Computed values

r2SCAN gives YNi2Ge2 in P4/nmm a plasma frequency of 4.73 eV, a rms Fermi velocity of 5.03 ×10⁵ m/s, a resistivity times mean free path of 11.6 ×10⁻¹⁶ Ω m², a lowest plasma frequency of 3.75 eV, a highest plasma frequency of 5.15 eV and a resistivity times mean free path along best axis of 9.74 ×10⁻¹⁶ Ω m².
r2SCAN+rVV10 gives Bi₅Ba₄As₂ in #10 an elastic constant (C11) of 56.2 GPa, an elastic constant (C12) of 28.1 GPa, an elastic constant (C13) of 34.0 GPa, an elastic constant (C22) of 60.0 GPa, an elastic constant (C23) of 24.2 GPa and an elastic constant (C33) of 67.4 GPa.
r2SCAN predicts that TiZrHf₂N in #123 has a computed band gap of 0.0 eV.
r2SCAN+U predicts that Al₉Mn₂PbSrBaO₂₀ in #1 has a field gradient Vzz (Ba) of -15.8 ×10²¹ V/m², a field gradient's asymmetry (Ba) of 0.81, a quadrupole coupling size (Ba) of 89.9 MHz, a highest NQR line (Ba) of 49.7 MHz, a field gradient Vzz (Sr) of -5.23 ×10²¹ V/m² and a field gradient's asymmetry (Sr) of 0.23.
r2SCAN predicts that Cu₄YSr₂O₈ in #65 has a formation energy of -1.9 eV/atom.
r2SCAN gives Ni2CoAl in F-43m an electrons per atom (filled shells, Ni 3d) of 8.8, a band centre from the Fermi level (filled shells, Ni 3d) of -2.23 eV, an electrons per atom (filled shells, Co 3d) of 7.8, a band centre from the Fermi level (filled shells, Co 3d) of -2.74 eV, an electrons per atom (filled shells, Al 3p) of 2.7 and a band centre from the Fermi level (filled shells, Al 3p) of -4.07 eV.
r2SCAN predicts that Nb3MoMn2 in P4/mmm has a shear modulus of 56.4 GPa, a Young's modulus of 149 GPa, a Poisson ratio of 0.32, a density of 8.46 g/cm³, a hydrostatic bulk modulus of 138 GPa and a universal anisotropy index of 0.98.
r2SCAN shifted to the HSE06 gap gives CaBiAlO4 in Cmcm an onset of direct absorption at 1 per μm of 3.58 eV, a computed onset above band gap of 0.69 eV, an onset of direct absorption at 10 per μm of 3.63 eV, a direct absorption at 589 nm of 0.00 per μm and an efficiency of an ideal solar cell 0.5 μm thick by direct absorption of 0.8 %.